First-principles data

Calculations on a zinc atom occupying an aluminum lattice site in alpha-alumina (charge +1, spin 1, about C3 symmetry, nucleus: Al with 6 O at 1.84 to 1.96 Å, 1.9 Å from the atom with the most spin, mean of 3 alike) with PBEsol on HSE06 geometries (remark: the isotropic part lacks core polarization) yield an isotropic ²⁷Al hyperfine coupling a of -5.53 MHz and an axial ²⁷Al hyperfine coupling b (A∥ = a + 2b) of 0.23 MHz. Calculations on C on N's site next to interstitial H in wurtzite AlN (space group P63mc) (charge +1, spin 1/2, about Cs symmetry, nucleus: Al with 3 N at 1.84 to 1.85 Å and 1 C at 2.22 Å, 2.22 Å from the atom with the most spin) with DD-PBE0 on HSE06 geometries (remark: the isotropic part lacks core polarization) yield an isotropic ²⁷Al hyperfine coupling a of -31.9 MHz and an axial ²⁷Al hyperfine coupling b (A∥ = a + 2b) of 10.8 MHz. With HSE, we obtain for Al on Si's site in 4H-SiC (space group P63mc) (4H polytype, charge 0, spin 1/2, on the hexagonal site of Si, about C1 symmetry, nucleus: Al with 4 C at 1.97 to 2.01 Å, part of the defect, 2.01 Å from the atom with the most spin) (remark: the cell is far too small for this state; sensitive to the k-mesh; rough, as it's sensitive to the k-mesh; the isotropic part lacks core polarization) an isotropic ²⁷Al hyperfine coupling a of -20.4 MHz and an axial ²⁷Al hyperfine coupling b (A∥ = a + 2b) of 4.61 MHz. Calculations on an aluminum atom occupying a hafnium lattice site adjacent to a hydrogen interstitial defect in baddeleyite-type hafnium oxide (charge +1, spin 1/2, about C1 symmetry, nucleus: Al with 6 O at 1.87 to 2.18 Å, part of the defect, 2.93 Å from the atom with the most spin) with r2SCAN on HSE06 geometries (remark: a lower, rearranged state exists; the isotropic part lacks core polarization) yield an isotropic ²⁷Al hyperfine coupling a of -1.12 MHz and an axial ²⁷Al hyperfine coupling b (A∥ = a + 2b) of 0.49 MHz. Calculations on an aluminum atom occupying a silicon lattice site in β-silicon nitride (charge 0, spin 1/2, about Cs symmetry, nucleus: Al with 4 N at 1.81 to 1.91 Å, part of the defect, 1.91 Å from the atom with the most spin) with r2SCAN on HSE06 geometries (remark: the isotropic part lacks core polarization) yield an isotropic ²⁷Al hyperfine coupling a of -18.1 MHz and an axial ²⁷Al hyperfine coupling b (A∥ = a + 2b) of 0.33 MHz. With r2SCAN on HSE06 geometries, we obtain for an aluminum atom occupying a gallium lattice site adjacent to the oxygen self-interstitial in β-gallium oxide (charge -1, spin 1/2, on the Ga site with 6 O at a mean 2.00 Å, about C1 symmetry, nucleus: Al with 6 O at 1.81 to 2.02 Å, part of the defect, 3.47 Å from the atom with the most spin) (remark: this charge is never the stable one; the isotropic part lacks core polarization) an isotropic ²⁷Al hyperfine coupling a of -3.21 MHz and an axial ²⁷Al hyperfine coupling b (A∥ = a + 2b) of 0.97 MHz. With r2SCAN on HSE06 geometries, we obtain for Al on Ga's site next to a vacancy of Ga in wurtzite GaN (space group P63mc) (charge -2, spin 1/2, about C1 symmetry, nucleus: Al with 4 N at 1.80 to 1.92 Å, part of the defect, 3.88 Å from the atom with the most spin) (remark: the isotropic part lacks core polarization) an isotropic ²⁷Al hyperfine coupling a of -1.66 MHz and an axial ²⁷Al hyperfine coupling b (A∥ = a + 2b) of 0.28 MHz. Calculations on an aluminum atom occupying a silicon lattice site adjacent to a boron atom occupying a silicon lattice site in low quartz (silica) (charge -1, spin 1/2, about C1 symmetry, nucleus: Al with 4 O at 1.70 to 1.84 Å, part of the defect, 1.84 Å from the atom with the most spin) with r2SCAN on HSE06 geometries (remark: HSE06, which gave the structure, may spread the hole too far; the isotropic part lacks core polarization) yield an isotropic ²⁷Al hyperfine coupling a of -25.0 MHz and an axial ²⁷Al hyperfine coupling b (A∥ = a + 2b) of 0.96 MHz. Calculations on an aluminum atom occupying a hafnium lattice site adjacent to an oxygen-site vacancy in ordered Hf₀.₅Zr₀.₅O₂ (space group Pc) (polar orthorhombic phase, Hf and Zr in alternate (001) planes, charge 0, spin 1/2, on the O site with 2 Hf and 2 Zr at a mean 2.19 Å, about C1 symmetry, nucleus: Al with 6 O at 1.90 to 2.14 Å, part of the defect, 3.79 Å from the atom with the most spin) with PBEsol on HSE06 geometries (remark: the isotropic part lacks core polarization) yield an isotropic ²⁷Al hyperfine coupling a of 0.81 MHz and an axial ²⁷Al hyperfine coupling b (A∥ = a + 2b) of 0.38 MHz.